Calculated properties

We ran r2SCAN+rVV10//rev-vdW-DF2 on W(110) with adsorbed BOH (remark: the same calculation in rev-vdW-DF2 missed its lab check) and found that its formation energy referenced to gas-phase BH3, H2O and H2 is -2.76 eV.

We ran optB88-vdW//rev-vdW-DF2 on CH2C(O)CC(C)O adsorbed on Mo(321) (remark: the same calculation in rev-vdW-DF2 missed its lab check) and found that its formation energy referenced to gas-phase CH4, H2O and H2 is 3.48 eV.

When interstitial F in amorphous In-Zn oxide (In:Zn = 2:1) (at a site where it rests at charge -1 as a fluoride ion, with F bonded to In at 2.19 Å, In at 2.22 Å, Fermi level at the conduction band minimum, against ½F2) is calculated with DD-PBE0 (remark: a learned potential made the glass; not checked against measurements; one site in one model), the formation energy at charge -1 is -3.00 eV.

When CH2CNC adsorbed on Ru(0001) precovered with 9.8 O per nm² (1.02 nm² cell) is calculated with RPBE//rev-vdW-DF2 (remark: the same calculation in rev-vdW-DF2 missed its lab check on clean surfaces), the formation energy referenced to gas-phase CH4, NH3 and H2 is 6.92 eV and the coverage-induced change in adsorption energy from the clean surface (positive if weaker) is 1.74 eV.

When CHCHCHC adsorbed on the Al/Rh-terminated RhAl(110) surface is calculated with RPBE//rev-vdW-DF2 (remark: the same calculation in rev-vdW-DF2 missed its lab check), the ΔEf [CH4(g)/H2(g) reference] is 6.55 eV.

When substitutional F on the O site in amorphous In-Ga-O (In:Ga = 2:1) (at an O site originally bonded to Ga at 1.84 Å, In at 2.11 Å, In at 2.20 Å, Fermi level at the conduction band minimum, against ½F2 and ½O2) is calculated with DFT (r2SCAN) (remark: a learned potential made the glass; not checked against measurements; one site in one model), the formation energy at charge +1 is -1.17 eV and the formation energy at charge -1 is 1.12 eV.

When atomic Co adsorbed on Co/Si-terminated CoSi(100) precovered with 8.5 SiCl per nm² (1.17 nm² cell) is calculated with rev-vdW-DF2 (remark: this method missed its lab check on clean surfaces; the layer rearranges into a higher form than its reference, and a lower one may exist; the search may have missed a lower arrangement of the layer), the formation energy with respect to Co(s) is -0.80 eV and the coverage-induced change in adsorption energy from the clean surface (positive if weaker) is -1.92 eV.

When CH3CH(CH3)NC(CH3)NC(CH)CH3 adsorbed on the Al/Ni-terminated NiAl(110) surface is calculated with rev-vdW-DF2 (remark: this method missed its lab check), the formation energy referenced to gas-phase CH4, NH3 and H2 is 6.53 eV.

We ran hybrid DFT (HSE06) on oxygen vacancy (V_O) in amorphous indium gallium zinc oxide with In:Ga:Zn = 3:1:1 (mean over sites, Fermi level at the conduction band minimum, against ½O2) (remark: a learned potential made the glass; not checked against measurements; some of its traps are shallow in r2SCAN, and may ionise in a larger cell) and found that its formation energy at charge 0 is 3.30 eV.

When CH3CH2CHC on the Si/Ti-terminated C54 TiSi2(131) surface (a < b < c setting) is calculated with r2SCAN+rVV10//rev-vdW-DF2 (remark: the same calculation in rev-vdW-DF2 missed its lab check), the ΔEf [CH4(g)/H2(g) reference] is 3.03 eV.

When V_Si near the fully strained Si0.75Ge0.25/Si(001) heterointerface (0.7 Å into the Si0.75Ge0.25 from interface 1, at a site bonded to 1 Ge + 3 Si, Fermi level at the VBM of Si0.75Ge0.25, against Si) is calculated with hybrid DFT (HSE06) (remark: one site in one model; not checked against measurements), the formation energy of the defect with charge q = +2 is 4.16 eV, the formation energy of the defect with charge q = +1 is 3.95 eV, the formation energy of the defect with charge q = 0 is 3.81 eV, the formation energy of the defect with charge q = -1 is 4.29 eV and the formation energy of the defect with charge q = -2 is 4.98 eV.

When Ta(NH2)(HI)I_ad on N-term. ε-TaN(10-11) is calculated with optB88-vdW//rev-vdW-DF2 (remark: the same calculation in rev-vdW-DF2 missed its lab check; some starts fell apart, so it may be short-lived), the energy of formation from Ta(s), HI(g), NH3(g) and H2(g) is -4.13 eV.